Formula	Case	Theory	Remark	Initial-state indium 1s core-electron binding energy minus its mean value in the film without defects [eV]	Initial-state chemical shift of the In 1s XPS binding energy from the same atom's defect-free value [eV]
amorphous InZnO_x (In/Zn = 2/1)	In atom (bonded to 6 O; 3.01 Å from the defect) at an O vacancy with one H 3.1 Å away (charge -1; as H on metal; the missing O was bonded to 3 In; the metals nearest to the vacant site are In at 1.5 Å, In at 2.1 Å, In at 2.4 Å, Zn at 2.4 Å and In at 3.6 Å)	r2SCAN	not checked against measurements; a learned potential made the glass; it may ionize in a larger cell; metals trap two of the electrons, and in HSE06 such forms are almost never as stable as charge +1; includes a lasting rearrangement of the glass; without the cell's charged background, about 0.2 eV higher per unit of positive charge; with the core hole its sign may differ	-0.28	-0.10
amorphous InZnO_x (In/Zn = 5/1)	In atom (bonded to 6 O; 3.99 Å from the defect) at an O vacancy holding one H (charge -1; as H on metal; the missing O was bonded to 3 In; nearest metals In at 1.9 Å, In at 2.0 Å, In at 3.4 Å, In at 3.5 Å and Zn at 3.5 Å)	r2SCAN	not checked against measurements; a learned potential made the glass; it may ionize in a larger cell; metals trap two of the electrons, and in HSE06 such forms are almost never as stable as charge +1; without the cell's charged background, about 0.2 eV higher per unit of positive charge; with the core hole its sign may differ	-0.44	-0.18
a-InGaZnO4	In atom (bonded to 6 O; 3.92 Å from the defect) at an O vacancy (charge +2; the missing O was bonded to 2 Ga and 1 Zn; nearest metals Zn at 2.1 Å, Ga at 2.4 Å, Zn at 2.9 Å, Ga at 2.9 Å and In at 3.1 Å)	r2SCAN	not checked against measurements; a learned potential made the glass; without the cell's charged background, about 0.2 eV higher per unit of positive charge; with the core hole its sign may differ	-0.43	0.04